Simulation summary

Compound, Symmetry, Theory, Remark, Calculated band gap [eV]
MoCr2Al, #225, r2SCAN, doubtful, 0.00